Simulation summary

Compound & Space group & System & Functional & Result \\
\hline
PtIrTa₅Nb & Pmm2 & +1% biaxial strain parallel to (100) & r²SCAN & maximum distance from Ta to its first-shell neighbors 3.187 Å; strain along the (100) plane normal -0.538 % \\
aluminum tantalate & Pbcn & -1% biaxial strain parallel to (010) & GGA-PBEsol & maximum distance from Ta to its first-shell neighbors 2.078 Å; strain along the (010) plane normal 0.839 % \\
Ta3CN2 & Amm2 & - & GGA-PBEsol & maximum distance from Ta to its first-shell neighbors 2.175 Å \\
TaSiCSn & Pmm2 & under 10 GPa & GGA-PBE & maximum distance from Ta to its first-shell neighbors 2.975 Å; relative volume change -7.033 % \\